We ran r2SCAN with semicore states on an O atom (bonded to 2 In, 1 Ga and 1 Zn at 1.93 to 2.27 Å) in amorphous InGaZnO4 (cooled at 3 K/ps) (defect-free, quenched sample 5) (remark: such values missed their lab check; a learned potential made the glass) and found that its quadrupole coupling C_Q of ¹⁷O is -2.12 MHz.